First-principles data

| formula | symmetry | method | density [g/cm³] | energy above competing phases [meV/atom] | cohesive energy [eV/atom] |
|---|---|---|---|---|---|
| AcRhTe | F-43m | r²SCAN | 9.16 | 149 | 4.87 |